| Crystal | Symmetry | System | Method | Near-Fermi-level density of states (DOS, window half-width ≈ 0.2 eV) [states/eV per atom] |
|---|---|---|---|---|
| Mg2Ga | R32 | (10-10) surface, 9.2 Å film | SCAN+rVV10 | 0.382 |
| tetragonal WMoPd₄(101) surface | P4/mmm, no. 123 | 10.6 Å thin film | r²SCAN | 0.724 |
| monoclinic Sc₂W₂C₃ | C2/m, no. 12 | - | HSE | 0.228 |
| SrPdZnGa2 | I-4m2 | - | r²SCAN | 0.499 |
| BaSr2In3 | - | (101) film, about 8 Å thick ({310} on the underlying cubic axes) | TASK | 0.516 |
| Ti4FeRh | P4/mmm | - | r2SCAN+rVV10 | 0.765 |
| BaSrCu₂Si₂ | - | (11-20) film, thickness: approx. 8 Å | GGA-PBEsol | 0.854 |
| monoclinic Ni₇Al₃(010) surface | C2/m, no. 12 | 7.3 Å thin film | r2SCAN+rVV10 | 0.785 |